With r2SCAN, we obtain for the (110) surface of D022 NbAl3 (space group I4/mmm) a workfunction of 4.08 eV.
With r2SCAN, we obtain for Ir3Ta2B5 (space group Imm2, no. 44) an average volume per atom of 11.0 Å3/atom.
With r2SCANh, we obtain for Ga8Cd7MgP8S8 (space group P1, no. 1) a net spin moment of 0.00 Bohr magnetons per atom.
With r2SCAN+U, we obtain for V2ScO6 (space group P2_1/m, no. 11) a calculated VBM–CBM gap of 0.80 eV.
With r2SCAN, we obtain for the (110) face of Rh6Ti2B (space group Fm-3m, no. 225) a surface energy of 2.61 J/m2.
Calculations on the (130) face of Hf4BaN6 (space group Cmcm, no. 63) with r2SCAN yield a valence band maximum below the vacuum level of 3.28 eV.
Calculations on the (101) face of Cu2BaTe2 (space group Pnma, no. 62) with r2SCAN yield a surface energy of 0.45 J/m2.
Calculations on AgLa5Te4 (space group Immm, no. 71) with r2SCAN+rVV10 yield a calculated VBM–CBM gap of 0.00 eV.
With r2SCAN, we obtain for a neutral selenium monovacancy (VSe) in Zn3MgSe4 (space group I-42m, no. 121) (Se-rich) a formation energy of 3.94 eV.
Calculations on scandium zirconate (space group P-1, no. 2) with G0W0 from r2SCAN yield a calculated G0W0 band gap of 6.43 eV.
Calculations on Re3W2Ti3 (space group Immm, no. 71) with r2SCAN yield a formation enthalpy of -0.38 eV/atom.
With r2SCAN, we obtain for PdBi3Ge6O18 (space group P1, no. 1) a bulk elastic modulus of 44 GPa.
Calculations on Sr2Te (space group R-3m, no. 166) with vdW-DF3-opt2 yield a formation enthalpy of -1.07 eV/atom.
With DD-RSH-CAM with spin-orbit coupling, we obtain for Hf2Ba3O7 (space group I4/mmm, no. 139) a calculated smallest vertical gap relative to the band gap Eg, both from DD-RSH-CAM of 0.11 eV.
With r2SCAN, we obtain for LiSb3O8 (space group P2_1/c, no. 14) a depth of the in-gap state of the self-trapped hole of 1.32 eV, a self-trapping energy of the hole polaron of 0.30 eV and an energy level above the VBM of a hole self-trapped on O of 1.32 eV.
With r2SCAN, we obtain for the (21-31) face of Ru6Nb7B8 (space group P6/m, no. 175) a surface energy of 3.00 J/m2.
With r2SCANh, we obtain for BiZn8O14B2H3 (space group C2, no. 5) an average volume per atom of 12.6 Å3/atom.
Calculations on SnInRh3Se2 (space group R-3m, no. 166) with r2SCAN yield a formation enthalpy of -0.49 eV/atom.
With r2SCAN, we obtain for FeVAs2 (space group P2_1/m, no. 11) a largest local moment of 2.58 μB, a net magnetization of 0.00 T, an absolute spin polarisation at the Fermi level of 0.00 % and a lowest energy among non-FM spin configurations, referenced to FM of -64 meV per magnetic atom.
With HSE06, we obtain for MgCd2Se3 (space group Imm2) a calculated Eg (direct) of 2.11 eV, a mass density of 4.80 g/cm3 and a formation energy with respect to competing phases of 3 meV/atom.
With r2SCAN, we obtain for InZn4Ag8 (space group C2/m, no. 12) a shear modulus G of 21 GPa and an E of 58 GPa.
Calculations on the (10-1) face of Sc6As5Te (space group C2/m, no. 12) with r2SCAN yield a surface energy of 0.65 J/m2.
With r2SCAN, we obtain for CsTaB2O6 (space group Pmn21) a Wulff shape flatness of 2.41 and an area-weighted mean surface energy from the Wulff construction of 0.76 J/m2.
Calculations on AlZr6N4 (space group P63/mmc) with r2SCAN yield a formation enthalpy of -1.51 eV/atom.
Calculations on YKTe2 (space group R-3m, no. 166) (start: r²SCAN) with G0W0 from r2SCAN yield a lowest direct r2SCAN+G0W0 bandgap of 3.66 eV and a direct QP gap minus fundamental QP gap (G_0W_0 from r2SCAN) of 1.02 eV.
Calculations on the (0001) face of Bi6O8S (space group R-3, no. 148) with r2SCAN (remark: may be polar) yield a surface energy of 0.56 J/m2.
Calculations on AgFe2Mo3O12 (space group P-1) with r2SCAN+U yield a mass density of 4.52 g/cm3 and a formation energy with respect to competing phases of 19 meV/atom.
With r2SCAN, we obtain for Al2Ba3Ge3 (space group Pnma, no. 62) a bulk elastic modulus of 35 GPa.
With r2SCAN+rVV10, we obtain for Ir2LaAs2 (space group P4/nmm, no. 129) a bulk elastic modulus of 170 GPa.
With G0W0 from r2SCAN (with r2SCAN's spin-orbit coupling added), we obtain for alpha-bismuth tantalate a calculated difference between the direct and fundamental band gaps (G0W0+SOC) of 0.00 eV.
With HSE06, we obtain for MoRa2O5 (space group P1, no. 1) an average volume per atom of 21.2 Å3/atom.
Calculations on InSmS3 (space group R3c, no. 161) with r2SCAN+rVV10 yield an average volume per atom of 24.3 Å3/atom.